Calculated properties

Q: What does r2SCAN+rVV10 give for a free-standing Hf₀.₅Zr₀.₅O₂ slab (parent phase: tetragonal P42/nmc, orientation: (112), cation layers: 8) (indexed with a = 3.6 Å, b = 3.6 Å, c = 5.2 Å, alternating Hf/Zr layers, coverage of 3 H₂O per 37 Å² surface cell on each side) (remark: not checked against measurements; it may have no barrier to the lower form; only metastable)?
A: The average Bader charge per cation in cation layer 1 from each surface, both sides averaged is 2.68 e, the average Bader charge per cation in cation layer 2 from each surface, both sides averaged is 2.68 e, the average Bader charge per cation in cation layer 3 from each surface, both sides averaged is 2.68 e and the average Bader charge per cation in cation layer 4 from each surface, both sides averaged is 2.68 e.

Q: What does r2SCAN+rVV10 give for a free-standing (001) film of 8 cation layers cut from polar orthorhombic (Pca21) HfO2 (polar axis c, with 1 × (OH⁻ added on the positive face and H⁺ added on the negative face) per 26 Å² cell) (remark: not checked against measurements)?
A: The mean cation Bader charge QB in cation layer 1 from the positively polarised surface is 2.62 e, the mean cation Bader charge QB in cation layer 2 from the positively polarised surface is 2.66 e, the mean cation Bader charge QB in cation layer 3 from the positively polarised surface is 2.66 e, the mean cation Bader charge QB in cation layer 4 from the positively polarised surface is 2.66 e, the mean cation Bader charge QB in cation layer 5 from the positively polarised surface is 2.66 e and the mean cation Bader charge QB in cation layer 6 from the positively polarised surface is 2.66 e.

Task: estimate the r2SCAN+rVV10 result for an unsupported ultrathin film of rutile-phase TiO₂ (P42/mnm) consisting of 4 cation planes parallel to (110) (2×1 surface unit cell, area 38 Å², H₂O adsorbed on both sides, 4 on each) (remark: not checked against measurements).
Answer: average Bader charge per cation in cation layer 1 from each surface, both sides averaged 2.36 e and average Bader charge per cation in cation layer 2 from each surface, both sides averaged 2.36 e

Q: What does r2SCAN+rVV10 give for a free-standing (001) film of 6 cation layers cut from polar orthorhombic (Pca21) ZrO2 (polar axis c, with 1 × (O replaced by N on the positive face and H⁺ added on the negative face) per 27 Å² cell) (remark: not checked against measurements)?
A: The mean cation Bader charge QB in cation layer 1 from the positively polarised surface is 2.52 e, the mean cation Bader charge QB in cation layer 2 from the positively polarised surface is 2.61 e, the mean cation Bader charge QB in cation layer 3 from the positively polarised surface is 2.67 e, the mean cation Bader charge QB in cation layer 4 from the positively polarised surface is 2.68 e, the mean cation Bader charge QB in cation layer 5 from the positively polarised surface is 2.68 e and the mean cation Bader charge QB in cation layer 6 from the positively polarised surface is 2.63 e.